Computed values

crystal & space group & case & functional & full width at half maximum of the defect emission at 300 K [eV] & Huang-Rhys factor of the defect \\
\hline
wurtzite AlN & P63mc & Ni on Al's site & r2SCAN & 0.57 & 7.3 \\